DFT results

We ran HSE06+D3(BJ) on an atomically thin sheet of VSCl (#12) (thickness of 2 layers) and found that its magnetic moment per atom is 0.7 μB per atom. We ran HSE06 on a neutral tungsten vacancy (V_W) in MnWN2 (#194) (32 atoms/cell) (remark: doubtful) and found that its net spin magnetization integrated over the cell is 34.01 μ_B. We ran rVV10 on CaFAt (#129) (remark: doubtful) and found that its hole conductivity effective mass (directional harmonic mean) is 0.662 mₑ. When a tungsten atom occupying a magnesium lattice site (W_Mg) in pseudobrookite MgTi2O5 (1/6 substitution) is calculated with SCAN+rVV10 (remark: doubtful: differences from other cells or methods may come from unequal k-meshes, smearings or other settings), the maximum local spin moment is 1.351 μ_B. We ran PBEsol on a manganese atom occupying a ruthenium lattice site (Mn_Ru) (next to 3 Al, 1 Co, 7 Cu and 3 Ru) in Ru2CoCu4Al (#160) (1/8 substitution) and found that its DOS near E_F (about ±0.4 eV) is 0.745 states/eV per atom, its spin polarization P close to the Fermi level is -15.29 %, its net spin magnetization integrated over the cell is 12.06 μ_B and its maximum local spin moment is 3.101 μ_B. We ran r²SCAN on Sc2ZrTiCo4 (P4/mmm) (remark: doubtful) and found that its DOS near E_F (about ±0.4 eV) is 0.399 states/eV per atom, its spin polarization P close to the Fermi level is 51.52 %, its maximum local spin moment is 1.281 μ_B and its energy of mixing ΔE_mix (reference states: ScTiCo2 and ScZrCo2, both in space group Fm-3m) is 10.00 meV/atom. We ran rev-vdW-DF2 on InAlS2Se (#36) and found that its ΔH_f is -0.9 eV per atom. When Co2Ni2Cu (P-3m1) is calculated with optPBE-vdW, the DOS near E_F (about ±0.2 eV) is 0.890 states/eV per atom, the spin polarization P close to the Fermi level is -61.39 % and the maximum local spin moment is 1.589 μ_B. When a fluorine atom occupying an oxygen lattice site (F_O) (site 1 of 3) in MgO (#72) (1/24 substitution) is calculated with r²SCAN, the lattice constant a is 6.132 Å, the b is 21.46 Å, the c-axis length is 4.173 Å, the mean dopant-site bond length (CN = 5) is 2.157 Å and the per-atom volume change ΔV/V_0 is 1.233 %. We ran HISS on a neutral La-on-Y antisite (site 3 of 3) in LaY5As6 (C2/m) (36-atom cell) and found that its DOS near E_F (about ±0.4 eV) is 0.041 states/eV per atom. When Nb substituting for Se in NiSeO4 (Cmcm) (1 in 6) is calculated with r²SCAN (remark: doubtful: the moment doesn't fit the electron count, so bands are partly filled on this k-mesh), the net spin magnetization integrated over the cell is 11.15 μ_B and the maximum local spin moment is 1.682 μ_B. We ran AM05 on Rb2Ag2SeTe (#187) and found that its theoretical HOMO-LUMO gap is 0.029 eV. When the (311) face of BaB6 (#221) (6.4 Å thin film) is calculated with PBEsol, the surface energy γ is 2.4 J/m². We ran HSE06+D3(BJ) on Mo2SSe2Te (#187) and found that its ΔH_f is -0.7 eV per atom. When a neutral scandium vacancy (V_Sc) in ScCoCuSn (#216) (32 atoms/cell) is calculated with AM05, the DOS near E_F (about ±0.4 eV) is 0.782 states/eV per atom. When MgZnSn2P4O16 (#12) is calculated with PBEsol, the ΔH_f is -2.2 eV per atom.